Formula  Symmetry  Theory  Calculated min. direct gap [eV]  Calculated band gap including spin-orbit coupling [eV]  Calculated E$_{g}$^dir (with SOC) [eV]
Pb$_{3}$ZrTi$_{2}$O$_{9}$  Cm, monoclinic  HSE  4.00  3.29  3.71